* ZrAs$_2$O$_7$ (zirconium pyroarsenate) (P2$_1$): r2SCAN V/N 14.4 A^3/atom